Within r2SCAN, Cu3PtMg2 (20-25) (space group R-3m, no. 166) is found to have a surface energy per unit area of 1.6 J/m^2.
The (010) surface of HfGa (space group Cmcm) was studied in PBEsol, where its surface energy per unit area equals 1.8 J/m^2.
Within r2SCAN, thallium metaphosphate (101) (space group P21/c, no. 14) is found to have a surface energy per unit area of 0.2 J/m^2.
Within r2SCAN, Tl3La4Li (space group Im-3m, no. 229) is found to have a formation energy of -0.4 eV per atom.
Within RPBE, Au6Pd17Ti3Mg2 (001) (space group P-1, no. 2) (remark: on (001), next to Pd) is found to have a dissociative adsorption barrier of gas-phase H2O (RPBE) of 1.52 eV and a RPBE transition-state energy for H2O dissociation of 1.52 eV.
Within r²SCAN+U, Zn11Ni9Al2O24H2 (space group C2/m, no. 12) is found to have a shear modulus of 64 GPa and an elastic modulus of 171 GPa.
WFe42Ge13As2 (space group I4mm) was studied in r2SCAN, where its volume per atom equals 12 Å3/atom.
InNi7Ag23KF48 (space group P1, no. 1) was studied in r²SCAN+U, where its net magnetization equals 0.1 μ_B/atom.